{"formula": "ScTaRu2", "sg": "Fm-3m", "xc": "DFT-r2SCAN", "total magnetic moment per atom [μB/atom]": 0.0}
{"formula": "CaMg₃O₄", "sg": "Pm3̄m", "xc": "DFT-r2SCAN", "total magnetic moment per atom [μB/atom]": 0.0}
{"formula": "CaLaFeSbO₆", "sg": "P1", "xc": "r²SCAN+U", "total magnetic moment per atom [μB/atom]": 0.0}
{"formula": "Sr2Mn2O5", "sg": "Pbam", "xc": "DFT-r2SCAN", "total magnetic moment per atom [μB/atom]": 0.0}
{"formula": "rock-salt strontium oxide", "xc": "r²SCAN0", "total magnetic moment per atom [μB/atom]": 0.0}
{"formula": "Ti₄Zn₃Al", "sg": "Pmmm", "xc": "DFT-r2SCAN", "total magnetic moment per atom [μB/atom]": 0.0}
{"formula": "CaCd₂O₃", "sg": "Immm", "xc": "DFT-r2SCAN", "total magnetic moment per atom [μB/atom]": 0.0}
{"formula": "IrSi₂", "sg": "Fm3̄m", "xc": "DFT-r2SCAN", "total magnetic moment per atom [μB/atom]": 0.0}
{"formula": "La₃NiCl₃", "sg": "Pm3̄m", "xc": "r²SCAN+rVV10", "total magnetic moment per atom [μB/atom]": 0.0}
{"formula": "Ga₂AlAsSe₃", "sg": "Cm", "xc": "HSEsol", "total magnetic moment per atom [μB/atom]": 0.0}
{"formula": "HoRuGa₃", "sg": "Pm3̄m", "xc": "DFT-r2SCAN", "remark": "4f moments left out", "total magnetic moment per atom [μB/atom]": 0.0}
{"formula": "Ca₂CuAlSe₄", "sg": "I4̄2m", "xc": "DFT-r2SCAN", "total magnetic moment per atom [μB/atom]": 0.0}
{"formula": "KNaSmTaO₅", "sg": "P4/nmm", "xc": "DFT-r2SCAN", "remark": "4f moments left out", "total magnetic moment per atom [μB/atom]": 0.0}
{"formula": "Fe₅Co", "sg": "Cmmm", "xc": "DFT-r2SCAN", "total magnetic moment per atom [μB/atom]": 2.5}
{"formula": "SrTi(BO₃)₂", "sg": "R3̄", "xc": "DFT-HSE06", "total magnetic moment per atom [μB/atom]": 0.0}
{"formula": "Cu2HfIn", "sg": "Fm-3m", "xc": "DFT-r2SCAN", "total magnetic moment per atom [μB/atom]": 0.0}
{"formula": "Sr₂CdO₂Cl₂", "sg": "C2/m", "xc": "HSEsol", "total magnetic moment per atom [μB/atom]": 0.0}
{"formula": "Rb₄NaNb₅O₁₅", "sg": "Pm", "xc": "HSEsol", "total magnetic moment per atom [μB/atom]": 0.0}
{"formula": "Zr₂CN", "sg": "R3̄m", "xc": "DFT-r2SCAN", "total magnetic moment per atom [μB/atom]": 0.0}
{"formula": "Nb4Re2N", "sg": "Fd-3m", "xc": "DFT-r2SCAN", "total magnetic moment per atom [μB/atom]": 0.0}
{"formula": "silver(III) oxide", "sg": "Fdd2", "xc": "DFT-r2SCAN", "total magnetic moment per atom [μB/atom]": 0.0}
{"formula": "Bi2In3S7", "sg": "Cmc21", "xc": "r²SCAN+rVV10", "total magnetic moment per atom [μB/atom]": 0.0}
{"formula": "Gd₃AsS₂", "sg": "P3̄m1", "xc": "r²SCAN+rVV10", "total magnetic moment per atom [μB/atom]": 0.0}
{"formula": "orthorhombic dimolybdenum carbide", "xc": "DFT-r2SCAN", "total magnetic moment per atom [μB/atom]": 0.0}